Compound, Symmetry, Case, Method, Remark, Result
Pb2ZrTiO6, R3m, Pd on Ti's site, DD-RSH-CAM, this charge state isn't settled, "distance from the Pd atom to its nearest neighbour, O (charge +2) 1.95 Å; displacement of the Pd atom from the lattice site (charge +2) 0.19 Å"
trigonal lithium niobate, -, Pd substitutional on Nb (PdNb), DFT (r2SCAN), this charge state isn't settled, "distance from the Pd atom to its nearest neighbour, O (charge +4) 1.92 Å; displacement of the Pd atom from the lattice site (charge +4) 0.56 Å"
ferroelectric lithium tantalate, -, Pd substitutional on Ta (PdTa), hybrid DFT (HSE06), this charge state isn't settled, "distance from the Pd atom to its nearest neighbour, O (charge +3) 1.92 Å; displacement of the Pd atom from the lattice site (charge +3) 0.26 Å"
ZrSiO4, I41/amd, interstitial Pd, DD-RSH-CAM, -, "distance from the Pd atom to its nearest neighbour, O (charge +4) 1.93 Å; distance from the Pd atom to its nearest neighbour, O (charge +3) 1.93 Å; distance from the Pd atom to its nearest neighbour, O (charge +2) 2.07 Å; distance from the Pd atom to its nearest neighbour, O (charge +1) 2.03 Å; distance from the Pd atom to its nearest neighbour, O (charge 0) 2.10 Å; distance from the Pd atom to its nearest neighbour, Si (charge -2) 2.22 Å"